DFT results

crystal; symmetry; system; method; remark; result
InAlSeS2; Cmc21; -; r²SCAN; signs depend on the cell's orientation; "second-order NLO tensor element d33 9.79 pm/V; second-order NLO tensor element d31 9.02 pm/V; second-order NLO tensor element d32 3.46 pm/V"
NiTa2Te2O10; P-1; -; r²SCAN+U; -; "rms displacement u_rms of Te along [100] at T = 298 K 0.071 Å; RMS atomic displacement (Te, b axis, 298 K) 0.076 Å; root-mean-square displacement of tellurium along the c axis at 298 K 0.071 Å; rms displacement u_rms of O along [100] at T = 298 K 0.087 Å; RMS atomic displacement (O, b axis, 298 K) 0.086 Å; root-mean-square displacement of oxygen along the c axis at 298 K 0.086 Å"
zircon-type uranous silicate; -; -; r²SCAN+U; -; "calculated smallest direct band-gap energy E_g,dir 1.71 eV; calculated E_g (with SOC) 1.48 eV"
Hf3GeO8; P-43m; -; r²SCAN; -; "electronic dielectric constant 4.58; ionic dielectric constant ε_ion 15.1; refr. index 2.14; n_max − n_min 0.000; R (below E_g) 0.132; α_el 16.6 Å³ per formula unit"
Th2AlH4; #140; p-type carriers; r²SCAN+SOC; The undoped crystal's own electrons and holes change the coefficient by 10 μV/K or more up to 10²¹ per cm³ at 300 K, up to 10²¹ at 600 K and up to 10²¹ at 900 K, and the second set's often at heavier doping and lower temperature too. Those values hang on the overlap, and on giving electrons and holes the same relaxation time. r2SCAN can close a real gap. HSE06 gives these bands no gap; "Seebeck coefficient at 600 K and a carrier concentration of 1e+18 cm⁻³ 6 μV K⁻¹; Seebeck coefficient at 600 K and a carrier concentration of 1e+19 cm⁻³ 6 μV K⁻¹; Seebeck coefficient at 600 K and a carrier concentration of 1e+20 cm⁻³ 6 μV K⁻¹; Seebeck coefficient at 600 K and a carrier concentration of 1e+21 cm⁻³ 4 μV K⁻¹"
YGeF7; #4; at 300 kelvin; r²SCAN; -; "heat-carrier mean free path (median) 4.4 nm; median group velocity of heat-carrying phonons 2.4 km/s; median heat-carrier lifetime 1.8 ps"
sodalite-type Sr4Al6WO16; #217; free carriers (electrons); r²SCAN+SOC; -; "Seebeck coefficient at 900 K and a carrier concentration of 1e+18 cm⁻³ -563 μV K⁻¹; Seebeck coefficient at 900 K and a carrier concentration of 1e+19 cm⁻³ -366 μV K⁻¹; Seebeck coefficient at 900 K and a carrier concentration of 1e+20 cm⁻³ -179 μV K⁻¹; Seebeck coefficient at 900 K and a carrier concentration of 1e+21 cm⁻³ -44 μV K⁻¹"
Zr2Pd2InBi; #122; at 300 kelvin; r²SCAN; -; "frequency at 50% cumulative lattice thermal conductivity 41 cm-1; frequency at 90% cumulative lattice thermal conductivity 98 cm-1"
MnHfSb2O8; #65; at 600 kelvin; r²SCAN+U; -; "phonon thermal conductivity along the a axis 10 W/(m·K); phonon thermal conductivity along b 6.7 W/(m·K); κ_ph ∥ c 10 W/(m·K)"
Hg3ZnS4; P-43m; electrons; r²SCAN+SOC; The undoped crystal's own electrons and holes change the coefficient by 10 μV/K or more up to 10¹⁸ per cm³ at 600 K and up to 10¹⁸ at 900 K, and the second set's often at heavier doping and lower temperature too. Those values hang on the gap, and on giving electrons and holes the same relaxation time. r2SCAN usually makes a gap too narrow. HSE06 gives these bands a gap of 1.04 eV; "maximum PF/τ at 300 K 0.90 ×10¹⁰ W/(m K² s); maximum PF/τ at 600 K 2.6 ×10¹⁰ W/(m K² s); maximum PF/τ at 900 K 4.9 ×10¹⁰ W/(m K² s)"
LiNO3·3H2O; Cmcm; holes; HSE06+SOC; The holes are so heavy that they may hop rather than move in bands, which the calculation assumes; "Seebeck coefficient at 900 K and a carrier concentration of 1e+18 cm⁻³ 834 μV K⁻¹; Seebeck coefficient at 900 K and a carrier concentration of 1e+19 cm⁻³ 636 μV K⁻¹; Seebeck coefficient at 900 K and a carrier concentration of 1e+20 cm⁻³ 438 μV K⁻¹; Seebeck coefficient at 900 K and a carrier concentration of 1e+21 cm⁻³ 237 μV K⁻¹"
LuOBr; P4/nmm; at 300 K; r²SCAN+rVV10; -; "phonon frequency below which 50% of the heat is carried for a grain size of 100 nm 90 cm-1; phonon frequency below which 90% of the heat is carried for a grain size of 100 nm 469 cm-1"
Cu2NiO4; #12; -; r²SCAN+U; "has imaginary modes; without LO-TO splitting"; highest phonon wavenumber at q = 0 (without LO–TO splitting) 687 cm-1
BiCuF6; #148; -; r²SCAN and HSE06; -; "position of the strongest infrared absorption band 422 cm-1; intensity of the strongest infrared line 1805 km/mol; sum of infrared (IR) band intensities 3963 km/mol; highest polar LO phonon frequency 565 cm-1"
TaMnCoAl; #216; -; r²SCAN; signs depend on the cell's orientation; piezoelectric strain coefficient d14 -4.0 pC/N
strontium pyroantimonate; #74; p-type carriers; r²SCAN+SOC; -; "maximum PF/τ at 300 K 13 ×10¹⁰ W/(m K² s); maximum PF/τ at 600 K 21 ×10¹⁰ W/(m K² s); maximum PF/τ at 900 K 25 ×10¹⁰ W/(m K² s)"